Computed values

With ωB97M-V/SMD//B3LYP-D4, we obtain for the second intermediate in the aqueous cleavage of the Hf-O bond of Hf(OH)3-OTi(OH)3 (a cluster model of doped or mixed HfO2) by H2O2 (keeping its O-O bond) (3 further explicit waters, etchant at 1 mol/L, a path on which the metal first binds the new group; at this point: with the bond whole and a new group other than water on the metal) a Wiberg bond index (WBI) for the Hf-O bond to the departing group of 0.54.
Calculations on the second saddle point along the reaction coordinate for Hf–O cleavage by HF2⁻ in water (HfO2 modeled as a Hf(OH)3-OHf(OH)3 cluster) (no further explicit waters, etchant at 1 mol/L, a path on which the metal first binds the new group; at this point: Hf-F forms) with ωB97M-V/SMD//B3LYP-D4 yield a Wiberg bond index (WBI) for the Hf-O bond to the departing group of 0.96 and a bond order (Wiberg) of the nascent Hf–F bond of 0.06.
Calculations on TS4 for the aqueous cleavage of the Hf-O bond in the Hf(OH)3-OHf(OH)3 cluster model of HfO2 by H3PO4 (no further explicit waters, etchant at 1 mol/L, a path on which the metal first binds the new group; at this point: Hf-O forms) with ωB97M-V/SMD//B3LYP-D4 yield a Wiberg bond index (WBI) for the Hf-O bond to the departing group of 0.58, an IAO atomic charge at the Hf centre of 1.92 e, a charge of the departing O atom in the intrinsic atomic orbital basis of -0.79 e and a bond order (Wiberg) of the nascent Hf–O bond of 0.08.